crystal & symmetry & theory & shear modulus of elasticity [GPa] & Young's modulus (Y) [GPa] \\
\hline
Nb14CrB30 (niobium chromium boride) & P6/mmm, no. 191 & r²SCAN & 213 & 514 \\